First-principles data

formula & space group & system & theory & remark & result & measured \\
\hline
ZrW$_2$N$_3$ & P-3m1 & - & PBEsol & - & density 13.14 g cm⁻³; average distance from each atom to its closest neighbor 2.159 Å; lattice parameter a 3.085 Å; c-axis lattice parameter 7.678 Å; average W-site bond length (6 nearest neighbors) 2.176 Å & - \\
Ga4TeSeS2 & - & sheet & PBEsol & - & theoretical band-gap energy 1.37 eV & - \\
ordered InGa$_{0.5}$Al$_{0.5}$O$_3$ & R3 & - & HSE06 & - & theoretical band-gap energy 3.82 eV & - \\
TaC & P63/mmc & - & optB86b-vdW & without LO-TO splitting & ω$_{max}$(Γ) 703 1/cm & - \\
δ-WN & P-6m2 & - & PBE & - & lowest zone-centre optic mode frequency (negative when imaginary) 450.8 1/cm & - \\
Ni4PdCuSn2 & R-3m & - & PET-OMat-S (machine-learned potential) & - & C11 240.5 GPa; C12 126.9 GPa; C13 92.94 GPa; C33 265.3 GPa; C44 25.10 GPa & - \\
MnFe$_2$CoNi$_8$ & Pmm2 & +2.4% uniaxial strain parallel to [010] & RPBE & - & N(E) within ~0.4 eV of E$_F$ 0.793 states/eV per atom; spin polarization around the Fermi energy -41.73 %; maximum local spin moment 3.398 μB & - \\
BiSbSe$_3$ & - & atomically thin sheet & PBE+D3(BJ) & - & lowest zone-centre optic mode frequency (negative when imaginary) 46.32 1/cm & - \\
NiAs-type SnCu & P63/mmc & - & PBEsol & - & lattice parameter a 4.119 Å; c-axis lattice parameter 4.987 Å; density 8.259 g cm⁻³; average distance from each atom to its closest neighbor 2.589 Å; minimum first-shell distance around Sn 2.685 Å; longest Sn bond length in the first coordination shell 2.685 Å & a = 4.198, c = 5.096 Å (NiAs type, 298 K) \\
Sn2Si3Ge5 & I-4m2 & - & PBEsol & - & average volume per atom 23.9 Å³ per atom & - \\
Ag$_3$Au$_5$ & I4/mmm & +1% equibiaxial strain in (110) & EAM (force field) & - & average volume per atom 16.8 Å³ per atom & - \\
ordered Mo$_{0.5}$W$_{0.5}$O$_3$ & P4/mmm & biaxially strained by +1.5% in the (001) plane, cell otherwise fixed & LDA & without LO-TO splitting & ω$_{max}$(Γ) 953 1/cm & - \\